crystal  case  theory  remark  result
aqueous SiF$_3$-N(CH$_3$)SiH$_3$ + HF reaction (Si–N cleavage, SiCN cluster model)  plus 3 explicit H2O, etchant conc. 1 M, proceeding associatively  PBE0-D3(BJ)/SMD//B3LYP-D4  this method missed its lab check  Gibbs energy of the reactant complex relative to the separated reactants (25 °C) 32.3 kJ/mol; Gibbs energy of the first transition state relative to the separated reactants (Si-F forms and H transfer, 25 °C) 38.8 kJ/mol; Gibbs energy of the first intermediate relative to the separated reactants (adduct, 25 °C) 10.5 kJ/mol; Gibbs energy of the second intermediate relative to the separated reactants (adduct, 25 °C) -19.6 kJ/mol; Gibbs energy of the third transition state relative to the separated reactants (Si-O forms, 25 °C) -4.4 kJ/mol; Gibbs energy of the third intermediate relative to the separated reactants (adduct, 25 °C) -42.0 kJ/mol
the aqueous oxidation of the Si-Sb bond of SiH2(OH)-SbH2 (a cluster model of antimony-doped silicon) by peracetic acid with HF  3 further explicit waters, etchant at 1 mol/L, its parts already together, one-step oxidation  ωB97M-V/SMD//B3LYP-D4  this method missed its lab check  Gibbs energy of the reactant complex relative to the separated reactants (25 °C) 19.6 kJ/mol; Gibbs energy of the transition state relative to the separated reactants (Si-O forms, Sb-O forms, Si-Sb breaks, O-O breaks and 5 H transfers, 25 °C) 76.4 kJ/mol; Gibbs energy of the product complex relative to the separated reactants (25 °C) -438.7 kJ/mol
acid-hydrolytic breaking of the Si-H bond of SiH$_2$(SiH$_3$)-H by H$_3$O⁺ in water, a cluster representing silicon  3 more waters included explicitly, 1 mol dm⁻³ etchant, proceeds directly with no adduct  LC-ωPBE-D3(BJ)/SMD//B3LYP-D4  this method missed its lab check; probably too high, as the hydronium must stay beside the bond  Gibbs energy of the reactant complex relative to the separated reactants (25 °C) 31.3 kJ/mol; Gibbs energy of the transition state relative to the separated reactants (Si-O forms, Si-H breaks and 2 H transfers, 25 °C) 135.1 kJ/mol
aqueous cleavage of the Si-O bond of SiF-O at a corner of the prism Si6O9, on the edge between its two triangles, whose other corners bear H (a cluster model of SiO2) by HF2⁻  plus 3 explicit H2O, etchant conc. 1 M, proceeding associatively  PBE0-D3(BJ)/SMD//B3LYP-D4  this method missed its lab check  Gibbs energy of the reactant complex relative to the separated reactants (25 °C) 34.1 kJ/mol; Gibbs energy of the first transition state relative to the separated reactants (Si-F forms, 25 °C) 45.6 kJ/mol; Gibbs energy of the first intermediate relative to the separated reactants (adduct, 25 °C) 13.9 kJ/mol; Gibbs energy of the second transition state relative to the separated reactants (Si-F forms and H transfer, 25 °C) 32.9 kJ/mol; Gibbs energy of the second intermediate relative to the separated reactants (adduct, 25 °C) 24.2 kJ/mol; Gibbs energy of the third intermediate relative to the separated reactants (adduct, 25 °C) 14.0 kJ/mol
SiF$_3$-Si(OH)$_3$ + CH3CO3H reaction (aqueous Si-Si oxidation, cluster model of Si)  explicit solvation by 3 extra waters, 1 molar etchant, oxidation in more than one elementary step  r2SCAN-D4/SMD//B3LYP-D4  this method missed its lab check  Gibbs energy of the reactant complex relative to the separated reactants (25 °C) 3.9 kJ/mol; Gibbs energy of the first transition state relative to the separated reactants (Si-O forms and H transfer, 25 °C) 13.8 kJ/mol; Gibbs energy of the intermediate relative to the separated reactants (adduct, 25 °C) -3.6 kJ/mol; Gibbs energy of the second transition state relative to the separated reactants (Si-O forms, Si-Si breaks, O-O breaks and H transfer, 25 °C) -12.9 kJ/mol; Gibbs energy of the product complex relative to the separated reactants (25 °C) -569.9 kJ/mol
reaction of aqueous OH⁻ with SiH$_2$(NH$_2$)-H (H-rich nitride or polysilazane cluster) that breaks the Si-H bond  plus 3 explicit H2O, etchant conc. 1 M, proceeding associatively  ωB97M-V/C-PCM//B3LYP-D4  this method missed its lab check  Gibbs energy of the reactant complex relative to the separated reactants (25 °C) 33.3 kJ/mol; Gibbs energy of the first transition state relative to the separated reactants (Si-O forms, 25 °C) 44.4 kJ/mol; Gibbs energy of the first intermediate relative to the separated reactants (adduct, 25 °C) 17.7 kJ/mol; Gibbs energy of the second transition state relative to the separated reactants (H transfer, 25 °C) 34.4 kJ/mol; Gibbs energy of the second intermediate relative to the separated reactants (adduct, 25 °C) 12.3 kJ/mol; Gibbs energy of the third transition state relative to the separated reactants (Si-O forms, 25 °C) 42.3 kJ/mol
Si-C bond rupture in the SiF$_3$-C$_2$H$_5$ model cluster by acid hydrolysis with H$_3$O⁺(aq), representing a pristine or plasma-processed low-k film  plus 3 explicit H2O, etchant conc. 1 M, proceeding associatively  DLPNO-CCSD(T)/CBS//B3LYP-D4 plus ωB97M-V/SMD solvation  this method missed its lab check; probably too high, as the hydronium must stay beside the bond  Gibbs energy of the reactant complex relative to the separated reactants (25 °C) 37.6 kJ/mol; Gibbs energy of the intermediate relative to the separated reactants (adduct, 25 °C) 73.9 kJ/mol; Gibbs energy of the second transition state relative to the separated reactants (Si-O forms, Si-C breaks and 3 H transfers, 25 °C) 195.4 kJ/mol; Gibbs energy of the product complex relative to the separated reactants (25 °C) -31.8 kJ/mol
In–As bond scission in In(OH)$_2$(H$_2$O)-AsH$_2$, a molecular model of InAs, via acidic hydrolysis with H$_3$O⁺ in water  microsolvated with 1 extra H2O, 1 mol·L⁻¹ etchant, hydrolysis mechanism  r2SCAN-D4/SMD//B3LYP-D4  this method missed its lab check; includes the metal's uptake of water; the metal may hold too few waters; with so few waters the separated reactants lie too high, so the etchant seems too reactive  Gibbs energy of the reactant complex relative to the separated reactants (25 °C) -53.9 kJ/mol; Gibbs energy of the first transition state relative to the separated reactants (3 H transfers, 25 °C) 45.8 kJ/mol; Gibbs energy of the intermediate relative to the separated reactants (with the bond whole and no new group other than water on the metal, 25 °C) -4.0 kJ/mol; Gibbs energy of the product complex relative to the separated reactants (25 °C) 12.0 kJ/mol
breaking of the Sn-O bond in a cluster model of SnO$_2$, Sn(OH)$_3$-OSn(OH)$_3$, by HF with H$_3$O⁺ participation in the aqueous phase  explicit solvation by 3 extra waters, 1 molar etchant in preassociated form, bond from metal to entering group formed first  ωB97M-V/C-PCM//B3LYP-D4  this method missed its lab check; includes the metal's uptake of water; the metal may hold too few waters; forms with a further bridge, which can be much lower, were left out  Gibbs energy of the reactant complex relative to the separated reactants (25 °C) -121.1 kJ/mol; Gibbs energy of the first transition state relative to the separated reactants (Sn-F forms and 2 H transfers, 25 °C) -85.7 kJ/mol; Gibbs energy of the product complex relative to the separated reactants (25 °C) -146.3 kJ/mol
Si-O bond-breaking step in the aqueous etch of Si(CH$_3$)$_2$(OH)-OSiH$_3$ (low-k organosilicate glass cluster model) by two HF  associative mechanism, 3 additional explicit waters, preformed etchant complex at 1 mol/L  PBE0-D3(BJ)/SMD//B3LYP-D4  this method missed its lab check  Gibbs energy of the reactant complex relative to the separated reactants (25 °C) 20.1 kJ/mol; Gibbs energy of the first transition state relative to the separated reactants (Si-F forms and 4 H transfers, 25 °C) 79.5 kJ/mol; Gibbs energy of the intermediate relative to the separated reactants (adduct, 25 °C) 57.0 kJ/mol; Gibbs energy of the second transition state relative to the separated reactants (Si-O breaks and 2 H transfers, 25 °C) 80.1 kJ/mol; Gibbs energy of the product complex relative to the separated reactants (25 °C) 12.1 kJ/mol
aqueous oxidation of the Si(OH)$_2$-Si back bond at an edge site of an H-capped Si10 cluster modelling silicon (100), by H$_2$O$_2$ with HF  +3 explicit H2O, [preassociated etchant] = 1 M, stepwise oxidation  PBE0-D3(BJ)/SMD//B3LYP-D4  this method missed its lab check  Gibbs energy of the reactant complex relative to the separated reactants (25 °C) 3.7 kJ/mol; Gibbs energy of the intermediate relative to the separated reactants (adduct, 25 °C) 65.2 kJ/mol; Gibbs energy of the second transition state relative to the separated reactants (Si-O forms, Si-Si breaks, O-O breaks and 2 H transfers, 25 °C) 71.7 kJ/mol; Gibbs energy of the product complex relative to the separated reactants (25 °C) -490.0 kJ/mol
In-As bond breaking by H2O in the water-solvated In(OH)$_2$(H$_2$O)-AsH$_2$ cluster model of InAs  hydrolysis pathway, in pure water, 4 extra water molecules treated explicitly  PBE0-D3(BJ)/SMD//B3LYP-D4  this method missed its lab check; includes the metal's uptake of water; the metal may hold too few waters  Gibbs energy of the reactant complex relative to the separated reactants (25 °C) -18.3 kJ/mol; Gibbs energy of the first transition state relative to the separated reactants (H transfer, 25 °C) 74.5 kJ/mol; Gibbs energy of the intermediate relative to the separated reactants (with the bond whole and no new group other than water on the metal, 25 °C) 41.2 kJ/mol; Gibbs energy of the product complex relative to the separated reactants (25 °C) 49.2 kJ/mol